DFT (r2SCAN) predicts that the TaAlB (100) surface (space group No. 63) (4.9 Å thick) has a work function Φ of 4.7 eV.

SG4 predicts that an isolated sheet of YGaI (space group No. 164) (thickness 1 layer) has a work function Φ of 4.1 eV.

DFT-PBEsol predicts that the YCo2P2 (100) surface (space group No. 129) (7.7 Å thick) has a work function Φ of 4.1 eV.

WC gives the Heusler ScPd2In (110) surface (6.9 Å thick) a work function Φ of 3.9 eV.

r2SCAN+SOC predicts that the La2Ir (10-10) surface (space group No. 164) (10.9 Å thick) has a work function Φ of 2.5 eV.

hybrid DFT (HSE06) predicts that a (010) film of FeCoSi (about 7 Å thick) (remark: doubtful) has a work function Φ of 4.5 eV.

DFT (r2SCAN) predicts that the B2 AgCd (110) surface (7.0 Å thick) (remark: doubtful: the cells may differ in a second way, such as a distortion that only some of them made, so their differences needn't come from the stated change) has a work function Φ of 4.3 eV.

DFT-PBEsol predicts that the (10-10) surface of HfRhGe (space group P-62m) (17.0 Å film) has a work function Φ of 4.0 eV.

HSE06+D3(BJ) gives an isolated sheet of NbGeTe4 (space group No. 36) (thickness 1 layer) a work function Φ of 4.5 eV.

DFT (r2SCAN) predicts that the Mg3LaY2Ir3 (010) surface (space group No. 38) (12.5 Å thick) has a work function Φ of 3.0 eV.

DFT-PBEsol predicts that a thin (110)-oriented layer of BaY2Ag3 (roughly 8 angstroms thick, using the ordered phase's crystallographic axes, outermost barium atoms replaced by europium) has a work function Φ of 3.2 eV.

DFT-PBEsol gives the ordered Ta0.5Nb0.5C (001) surface (space group No. 141) (4.4 Å thick) (remark: doubtful) a work function Φ of 3.4 eV.

DFT (r2SCAN) gives the La3ScZn4 (110) surface (space group No. 123) (7.4 Å thick) a work function Φ of 3.2 eV.

DFT (LDA) predicts that the (100) surface of CoTi2Ge2 (space group P4/mbm) (9.1 Å film) has a work function Φ of 3.9 eV.

vdW-DF3-opt2 predicts that the (110) surface of NbP2 (space group C2/m) (12.0 Å film) has a work function Φ of 5.2 eV.

HSE12 predicts that a thin (001)-oriented layer of CuSn2 (≈12-Å-thick layer) has a work function Φ of 4.6 eV.